When Ru2MnGe (331) in Fm-3m is calculated with r²SCAN, the work function Φ is 4.51 eV. We ran r²SCAN on Sc6Sn2O (10-10) in P-3m1 and found that its work function Φ is 3.81 eV. We ran r²SCAN on NaCuSi (011) in Pnma and found that its work function Φ is 2.70 eV. We ran r²SCAN on RbBiO3 (310) in Pm-3m and found that its work function Φ is 5.92 eV.